DFT results

According to r2SCAN, AlO(NO3) (No. 62) has an atomic volume of 12.7 Å3/atom.

As measured, SiO2 (phase not stated) has a mean surface energy of 0.287 J/m² (surface free energy in vacuo). According to r²SCAN+rVV10, the (0001) surface of pure-silica chabazite (SiO2) (R-3m) (remark: may be polar) has an E_surf of 1.96 J/m^2.

According to r2SCAN, LiNbRu2 (No. 225) has a ρ_calc of 8.95 g/cm3, a formation energy with respect to competing phases of 96 meV/atom, a cohesive energy of 5.27 eV per atom and a DOS at the Fermi level of 0.83 per eV per atom.

At the r²SCAN+U level, SrNi3O6 (No. 12) shows a calculated minimum direct energy gap of 0.60 eV.

At the r²SCAN+rVV10 level, the (001) surface of HgSnGeAs2 (Imma) shows a work function of 4.76 eV.

At the r2SCAN level, YCu4Sn (No. 216) shows a net spin moment of 0.00 Bohr magnetons per atom.

According to HSE06, RaTe3 (P42/ncm) has a calculated electronic band gap of 1.21 eV.

According to r2SCAN, W3Pb (No. 12) has an atomic volume of 19.5 Å3/atom.